{"compound": "gas-phase dissociative ionization e⁻ + NbHEt4 → NbHEt3 + C2H5⁺ + 2 e⁻", "method": "ωB97M-V//ωB97X-D3(BJ)", "remark": "not checked against measurements", "reaction threshold energy from thermochemistry at 0 K [eV]": 9.85}
{"compound": "isolated Pd adatom at the A-type step (square microfacet) of Al(111)", "method": "transition-state theory on RPBE with r2SCAN+rVV10's prefactor", "remark": "the same calculation in r2SCAN+rVV10 missed its lab check on barriers; the adatom is metastable, as it's lower once it enters or rearranges the surface", "edge-diffusion jump rate per path along the base of the step at 25 °C [s⁻¹]": 1900, "edge-diffusion jump rate per path along the base of the step at 100 °C [s⁻¹]": 140000, "edge-diffusion jump rate per path along the base of the step at 250 °C [s⁻¹]": 1.8e+07, "edge-diffusion jump rate per path along the base of the step at 400 °C [s⁻¹]": 2.7e+08}
{"compound": "wurtzite-phase Zn0.67Mg0.33O (0001) layer between two grounded N-terminated ZrN (111) contacts", "system": "ferroelectric: 8 cation layers, single domain, ordering: zigzag minority-cation chains, electrodes: rock-salt ZrN strained to the ferroelectric, interfaces: abrupt", "method": "PBEsol on r2SCAN+rVV10 geometries", "remark": "the same calculation in HSE06 missed its lab check; an electrode reconstructed; a band edge is near the Fermi level in r2SCAN+rVV10, so carriers may spill into the film", "n-type Schottky barrier with polarisation pointing away from the interface [eV]": 0.54, "conduction-band offset from the electrode Fermi level (P toward the interface) [eV]": -0.03, "hole Schottky barrier height with polarization pointing away from the interface [eV]": 1.10, "Schottky barrier for holes Φ_Bp (P toward the contact) [eV]": 1.66}
{"compound": "cubic In2O3", "system": "Mg_In–Al_In pair, charge 0, spin 1/2, on the In site with 6 O at a mean 2.18 Å and the In site with 6 O at a mean 2.19 Å, about C1 symmetry, nucleus: In with 6 O at 2.10 to 2.28 Å, 4.67 Å from the atom with the most spin", "method": "HSE", "remark": "a lower, rearranged state exists; the isotropic part lacks core polarization", "¹¹⁵In HFC tensor principal value closest to zero [MHz]": -45.7, "intermediate-magnitude principal value of the ¹¹⁵In hyperfine tensor [MHz]": -54.9, "largest-magnitude principal value of the ¹¹⁵In hyperfine tensor [MHz]": -56.0}